First-principles data

RPBE run on diffusion of the interstitial H along the Σ3 (112)[1-10] symmetric tilt grain boundary in CsCl-type RhAl (remark: not checked against measurements) finished: segregation energy relative to the same defect in bulk RhAl (negative = favourable) = -0.93 eV